{"formula": "amorphous InGaZnO4 with 6.9 OH per nm²", "case": "band of the antisymmetric Mo-O stretch of O bonded to Ga and Mo (mixed with the Ga-O stretch of O bonded to Ga and Mo; one mode per cell) at the reacting site after the step O-H* + O-MoO2Cl* → (O)2MoO2* + HCl (earlier: MoO2Cl2 binds at O-H and loses Cl as HCl), 1.2 nm² cell", "xc": "rev-vdW-DF2", "remark": "such values missed their lab check in r2SCAN+rVV10; one small patch, and a learned potential made the glass; the product may have lower forms", "band position (harmonic approximation) [1/cm]": 729}
{"formula": "amorphous In-Ga-Zn-O (In:Ga:Zn = 4:2:3)", "case": "In atom (neighbours O at 2.03, 2.13, 2.15, 2.20 and 2.21 Å; nearest metal Ga at 2.96 Å; 4.95 Å from the defect) at an O vacancy holding one H (charge 0; as H on metal; the missing O was bonded to 1 In, 1 Ga and 1 Zn; nearest metals Ga at 2.1 Å, Zn at 2.2 Å, In at 2.5 Å, Zn at 3.0 Å and Zn at 3.5 Å)", "xc": "LAK on r2SCAN geometries", "remark": "a learned potential made the glass; it may ionize in a larger cell; this form is never the stable one in HSE06", "s-channel spin population in the atom's projector augmented-wave sphere [electrons]": 0.004, "p-orbital spin population in the atom's PAW sphere [electrons]": 0.004, "d-orbital spin population in the atom's PAW sphere [electrons]": 0.004}
{"formula": "H-terminated Ge(111) (one H per surface Ge atom)", "case": "etch step (*Ge)GeH(OH)2 + H2O(g) → *GeH + GeH(OH)3(g) (H2O breaking the last Ge-Ge back bond), cell area 1.25 nm²", "xc": "r2SCAN+rVV10", "remark": "its k-points omit Γ, so the gap may be too wide", "E_LUMO of the reacted slab (E_vac = 0, any gas product removed) [eV]": -3.20}
{"formula": "TiN(111), with a full layer of NH in the places of the next N", "case": "reaction N-H* + Hf(NEtMe)4 → N-Hf(NEtMe)3* + HNEtMe (first ligand exchange), 0.93 nm² supercell", "xc": "rev-vdW-DF2//r2SCAN+rVV10", "remark": "not checked against measurements", "adsorption energy prior to reaction, negative for binding [eV]": -1.04, "reaction energy after desorption of the gaseous product, relative to the separated reactants [eV]": -0.62, "best-site reaction energy including product desorption, from separated reactants to separated products (best of the sites found) [eV]": -1.41, "E(adsorbed products) − E(separated reactants), before desorption [eV]": 0.05}
{"formula": "cobalt thermal ALD on Co(0001), precursor Co(CH2CHCH2)(CO)3, second reactant O2, third reactant NH3", "case": "doses: 10 Pa for 2 s then 100 Pa for 10 s then 100 Pa for 10 s, with 5 s purges", "xc": "a mean-field microkinetic model on r2SCAN+rVV10//rev-vdW-DF2 (worse than guessing on published processes)", "remark": "this model missed its lab check; the model has no sink for the precursor's carbon, so any that stays limits growth; no sign that the precursor is stable; saturation is unsure, as dense layers rebuild the surface", "upper temperature limit of the ALD window (scanned from 50 to 400 °C) [°C]": 225}
{"formula": "polar orthorhombic (Pca21) ZrO2 with La on 12.5% of the cation sites and W on 6.25% of the cation sites", "case": "stress-free, one quasi-random Zr26La4W2O64 cell, uniform polarization reversal with oxygen crossing the cation planes, through Pbcm", "xc": "r²SCAN", "remark": "not checked against measurements", "polarization switching barrier [meV per formula unit]": 153.7, "energy of the switched state referenced to the as-built state, dopants staying on the same sites [meV per formula unit]": -5.3, "ferroelectric polarization P_s along c, half of the total reversal 2P_s [μC/cm²]": 75.7}
{"formula": "unsupported 6-cation-layer HfO2 (010) slab cleaved from the centrosymmetric orthorhombic Pbcn phase", "case": "H2O adsorbed on both surfaces at 1 per 25 Å² each, indexed to lattice parameters 4.9, 5.7 and 5.2 Å", "xc": "r2SCAN on r2SCAN+rVV10 geometries", "remark": "the same calculation in r2SCAN+rVV10 missed its lab check; it may have no barrier to the lower form; only metastable", "surface energy σ (mean of both faces, relative to the crystal and free H2O at 0 K) [J m-2]": 0.65, "energy of adsorption on the initially bare film, per H2O (negative when energetically favoured) [eV]": -1.411}
{"formula": "the reactant complex of the gas-phase abstraction Ru(C6H6)(chd) + Br → Ru(cyclo[CH2CHCHCHCHCH])(C6H6) + HBr", "case": "doublet; chd: 1,3-cyclohexadiene", "xc": "PW6B95-D3(BJ)//ωB97X-D3(BJ)", "remark": "not checked against measurements", "enthalpy relative to the separated reactants at 298 K [kJ/mol]": -121.6}
{"formula": "the reaction Cu(hfac)(vtms)* → Cu(CF3C(O)CC(CF3)O)(vtms)* + H* on Al/Cu-terminated θ-CuAl2(101)", "case": "hfac: hexafluoroacetylacetonate, vtms: vinyltrimethylsilane, SiC5H12", "xc": "harmonic transition-state theory on r2SCAN+rVV10//rev-vdW-DF2", "remark": "the same calculation in rev-vdW-DF2 missed its lab check on barriers; a bond is so stretched that an adsorbate may be little more than its pieces; a much lower path may exist", "log10 of the backward rate constant in site⁻¹ s⁻¹ at 300 °C and unit coverages": -3.6}
{"formula": "gas-phase abstraction Ti(N(CH3)2)3Cp + CH3 → Ti(CH3NCH2)(N(CH3)2)2Cp + CH4", "xc": "ωB97X-D3(BJ)", "reacting C-H bond length in reactant 1 [Å]": 1.11, "MBO(C–H) for the reacting bond in the first reactant": 0.95, "Hirshfeld charge of Ti in the first reactant [e]": 0.44, "Hirshfeld partial charge on C at the reaction center of the first reactant [e]": -0.07}
{"formula": "wurtzite ZnO", "case": "Ru atom occupying a Zn lattice site, overall spin moment 1 μB when the defect charge is +3, 0 μB when it is +2", "xc": "HISS", "remark": "such values missed their lab check", "0 K emission peak width (FWHM) for capture of a CBM electron by the +3 charge state [eV]": 0.47}
{"formula": "otherwise saturated Cl/Si(001)-(2×1) surface", "case": "reaction Si3H8(g) → Si3H7* + H* (dissociative adsorption) at the two atoms of one dimer (bare Si and bare Si), cell area 2.36 nm²", "xc": "HSE06-D3(BJ)//r2SCAN+rVV10", "remark": "its k-points omit Γ, so the gap may be too wide", "computed pre-reaction bandgap of the thin slab with surface states included [eV]": 1.56, "vacuum-referenced highest occupied level of the unreacted slab [eV]": -6.31, "pre-reaction slab LUMO (vs. vacuum) [eV]": -4.75, "computed electronic gap of the thin slab model with its surface states in the TS structure [eV]": 1.80, "computed thin-slab E_g including surface states in the adsorbed-product state [eV]": 2.30}
{"formula": "the aqueous cleavage of the Ge-N bond of GeF3-NH2 (a cluster model of the oxidised surface of a nitride of Ge) by water", "case": "3 further explicit waters, in pure water, associative path", "xc": "PBE0-D3(BJ)/SMD//B3LYP-D4", "remark": "this method missed its lab check; the change with temperature is unreliable", "lg(k/s⁻¹) per bond from Eyring theory in pure H2O at 80 °C": 1.6, "lg(k/s⁻¹) per bond from Eyring theory in pure H2O at 160 °C": 3.6}
{"formula": "amorphous In-Ga-Zn oxide (In:Ga:Zn = 5:1:6)", "case": "Ga atom (bonded to 4 O; 3.55 Å from the defect) at interstitial H (charge +1; as a hydroxyl; nearest metals In at 2.4 Å, Zn at 2.5 Å, In at 2.6 Å, In at 2.7 Å and In at 3.0 Å)", "xc": "r²SCAN", "remark": "such values missed their lab check; a learned potential made the glass; the sign means little, as η is near 1", "⁷¹Ga quadrupole coupling constant (C_Q) [MHz]": 15.3, "electric field gradient asymmetry parameter": 0.93}
{"formula": "ordered In0.25Al0.75P", "sg": "P-43m", "case": "Ta atom occupying an Al lattice site, chemically ordered alloy", "xc": "HSE", "maximum stable charge state [e]": 2, "lowest stable charge state [e]": 0.00}
{"formula": "Co/Si-terminated CoSi2(110) with adsorbed SiF3N(CH3)2", "xc": "optB88-vdW//rev-vdW-DF2", "remark": "the same calculation in rev-vdW-DF2 missed its lab check on binding energies", "ΔG_ads (harmonic approximation, 200 °C, 10 Pa) [eV]": 0.70, "ΔG_ads (harmonic approximation, 300 °C, 10 Pa) [eV]": 0.97, "ΔG_ads (harmonic approximation, 400 °C, 10 Pa) [eV]": 1.24}
{"formula": "gaseous WMe3", "case": "name: trimethyltungsten", "xc": "binary-encounter-Bethe (BEB) theory on G0W0 levels//ωB97X-D3(BJ)", "remark": "not checked against measurements", "electron-impact TICS at 50 eV [Å²]": 17.0, "electron-impact TICS at 70 eV [Å²]": 17.4, "electron-impact TICS at 100 eV [Å²]": 16.5, "electron-impact TICS at 200 eV [Å²]": 12.7, "electron-impact TICS at 500 eV [Å²]": 7.31, "electron-impact TICS at 1000 eV [Å²]": 4.39}
{"formula": "amorphous-phase In2O3", "case": "O atom (neighbours In at 2.11 Å (which has 5 O), In at 2.14 Å (5 O), In at 2.33 Å (6 O), In at 2.39 Å (6 O); 2.53 Å from the defect) at an O vacancy (charge +2; the missing O was bonded to 3 In; nearest metals In at 2.3 Å, In at 2.3 Å, In at 2.6 Å, In at 3.0 Å and In at 3.5 Å)", "xc": "r²SCAN", "remark": "such values missed their lab check; a learned potential made the glass; includes a lasting rearrangement of the glass", "¹⁷O C_Q [MHz]": 4.08, "electric field gradient asymmetry parameter": 0.35}
{"formula": "a-In-Ga-O (cation ratio In:Ga = 1:5)", "case": "Ga atom (bonded to 5 O; 3.03 Å from the defect) at interstitial H (charge -1; as H on metal; nearest metals In at 1.8 Å, Ga at 2.5 Å, Ga at 2.7 Å, Ga at 2.9 Å and Ga at 3.0 Å)", "xc": "LAK on r2SCAN geometries", "remark": "such values missed their lab check; a learned potential made the glass; usually not the lowest form at this charge", "⁷¹Ga quadrupole coupling constant (C_Q) [MHz]": -17.3}
{"formula": "Si-Ge bond oxidation by H2O2 + F⁻ (aqueous, SiGe cluster model SiH(GeH3)(OH)-GeH3)", "case": "3 extra waters included explicitly, relative to the preassociated etchant at 1 M, multistep oxidation path", "xc": "PBE0-D3(BJ)/SMD//B3LYP-D4", "remark": "this method missed its lab check; ωB97M-V's barriers for Ge and SiGe are far above those from measured etch rates", "ΔG‡ at 25 °C (maximum rise in G from the reactants or any prior minimum) [kJ/mol]": 59.1, "lg(k/s⁻¹) per bond from Eyring theory at 25 °C and c(preassociated etchant) = 1 mol/L": 2.4}
{"formula": "Ge vacancy near the interface of HfO2/SiO2 on Si0.75Ge0.25(001) pseudomorphically strained to Si", "case": "4.5 Å into the Si0.75Ge0.25 from interface 4, the lower (001) face of Si0.75Ge0.25 against SiO2, at a site bonded to 1 Ge + 3 Si, Fermi level at the VBM of Si0.75Ge0.25, against Ge", "xc": "HSE", "remark": "one site in one model; not converged with the cell's size; not checked against measurements", "formation energy (q = +2) [eV]": 3.95}
{"formula": "a-In-Ga-O (cation ratio In:Ga = 3:1)", "case": "O atom (neighbours In at 2.22 Å (which has 5 O), In at 2.22 Å (5 O), In at 2.23 Å (5 O), In at 2.25 Å (6 O); 2.55 Å from the defect) at an O vacancy holding one H (charge +1; as H on metal; the missing O was bonded to 4 In; nearest metals In at 2.0 Å, In at 2.2 Å, In at 2.4 Å, In at 2.6 Å and In at 3.3 Å)", "xc": "r²SCAN", "remark": "such values missed their lab check; a learned potential made the glass", "¹⁷O C_Q [MHz]": -2.07, "electric field gradient asymmetry parameter": 0.63}
{"formula": "reaction Rh(EtCp)(chd)* → Rh(cyclo[C(CHCH3)CHCHCHCH])(chd)* + H* on Rh(211) precovered with 7.3 CO per nm²", "case": "1.78 nm² cell, chd: 1,3-cyclohexadiene", "xc": "RPBE//rev-vdW-DF2", "remark": "it binds differently on the clean surface", "transition-state destabilization relative to the clean surface, both energies referenced to the gas (positive = less stable) [eV]": 1.64}
{"formula": "Si3N4", "case": "N PKA, β-Si3N4 lattice, threefold-axis site, 3 Si nearest neighbours, 182-atom supercell, 0 K, displacement direction [-0.96 1 -0.04 0.97], 15° from the closest bond direction, line passing 0.5 Å from the Si atom 1.7 Å ahead, one trajectory after a 42.8 eV kick", "xc": "r2SCAN molecular dynamics", "E_kin of the PKA at 292.66 fs [eV]": 0.13, "E_kin of the PKA at 440.45 fs [eV]": 0.34}
{"formula": "monoclinic (P21/c) ZrO2 with N on 3.12% of the anion sites and compensating vacancies on 1.56% of the O sites", "case": "clamped to the polar phase's (111) plane at -2% biaxial strain, in its own lowest orientation, Zr32O61N2 cell", "xc": "HSE06 on r2SCAN+rVV10 geometries", "remark": "not checked against measurements; the monoclinic phase is strongly distorted", "relative energy with respect to the ferroelectric Pca2_1 film [meV per formula unit]": -13.3}
{"formula": "4H-SiC", "sg": "P63mc", "case": "Sc on Si's site next to Ti on Si's site, 4H polytype, charge 0, spin 1/2, on the quasi-cubic site of Si and the quasi-cubic site of Si, about C1 symmetry, nucleus: C with 3 Si at 1.86 to 1.88 Å and 1 Sc at 2.17 Å, with the most spin", "xc": "r2SCAN on HSE06 geometries", "remark": "in a test radical the isotropic part was over 25% off the all-electron value", "A_iso(¹³C) [MHz]": 93.1, "¹³C anisotropic hyperfine parameter b (A∥ = a + 2b) [MHz]": 51.5}
{"formula": "amorphous In-Ga-Zn-O (In:Ga:Zn = 3:2:1)", "case": "Ga atom (bonded to 4 O at 1.80 to 1.88 Å), defect-free quenched configuration #8", "xc": "HSE06 on r2SCAN geometries", "remark": "such values missed their lab check; a learned potential made the glass; the sign means little, as η is near 1", "⁷¹Ga quadrupole coupling constant (C_Q) [MHz]": -16.1}
{"formula": "monoclinic ZrO2", "sg": "P21/c", "case": "Cl on O's site next to La on Zr's site, charge -1, spin 1/2, on the O site with 3 Zr at a mean 2.09 Å, about C1 symmetry, nucleus: Cl with 2 Zr at 2.46 to 2.49 Å, 2 O at 2.60 to 2.67 Å and 1 La at 2.78 Å, part of the defect, 2.49 Å from the atom with the most spin", "xc": "DD-PBE0 on HSE06 geometries", "remark": "the sign means little, as η is near 1", "³⁵Cl NQCC [MHz]": -12.0}
{"formula": "GaAs", "sg": "F-43m", "case": "Be on Ga's site at the As core of the perfect 60° dislocation, Burgers vector 1/2⟨110⟩, line along ⟨110⟩, glide plane (111), core structure: glide set, with a 5/7 ring and a single period, one defect per 16.0 Å of line", "xc": "r²SCAN", "remark": "this method missed its lab check in Si; includes the potential of a charged line, which depends on the cell", "E_b to the dislocation (E_b > 0 attractive), E_F − E_VBM = 0.16 eV [eV]": 0.47, "E_b to the dislocation (E_b > 0 attractive), E_F − E_VBM = 0.72 eV [eV]": 0.06}
{"formula": "bare a-Al2O3", "case": "etch step CH2F2(g) → CH2F (on 1 Al and 1 O) + F (on 1 Al) (CH2F2 breaking its C-F bond), cell area 1.11 nm²", "xc": "rev-vdW-DF2//r2SCAN+rVV10", "remark": "not checked against measurements; one patch of a glass that a learned potential made", "pre-reaction adsorption energy (negative = favorable) [eV]": -0.67, "ΔE_rxn from isolated reactants to product [eV]": -2.55}
{"formula": "PtCoO2 delafossite", "xc": "r2SCAN + spin-orbit coupling", "remark": "not checked against measurements", "areal ballistic conductance for transport normal to the (0001) plane [×10¹⁵ S/m²]": 0.00839, "areal ballistic conductance for transport normal to the (10-10) plane [×10¹⁵ S/m²]": 0.403, "areal ballistic conductance for transport normal to the (11-20) plane [×10¹⁵ S/m²]": 0.441, "areal ballistic conductance for transport normal to the (10-11) plane [×10¹⁵ S/m²]": 0.399, "mean ballistic G/A, averaged over all planes [×10¹⁵ S/m²]": 0.333}
{"formula": "a single Al adatom on Al(111) with Cu in a quarter of its top layer", "xc": "transition-state theory on RPBE with r2SCAN+rVV10's prefactor", "remark": "not checked against measurements; the added element's arrangement is assumed; the prefactor is assumed, and may be tenfold off", "exchange rate per path with a surface atom at 25 °C [s⁻¹]": 9.7e+06, "exchange rate per path with a surface atom at 100 °C [s⁻¹]": 1.5e+08, "exchange rate per path with a surface atom at 250 °C [s⁻¹]": 3.2e+09, "exchange rate per path with a surface atom at 400 °C [s⁻¹]": 1.8e+10}